DFT results

PBE+D3(BJ) predicts that the point defect Lu_Hf in 1T-HfTe2 [P-3m1] (11.1% Lu) has a near-Fermi-level density of states (DOS, window half-width ≈ 0.4 eV) of 0.253 states/eV per atom.
WC gives the point defect Fe_Ti in delta-H2Ti (1 in 8) a near-Fermi-level density of states (DOS, window half-width ≈ 0.4 eV) of 0.436 states/eV per atom, an electron spin polarization in an energy window around E_F of -21.88 %, a net magnetic moment of the simulation cell (spin only) of 1.454 Bohr magnetons and a maximum spin magnetic moment on a single atom of 1.692 Bohr magnetons.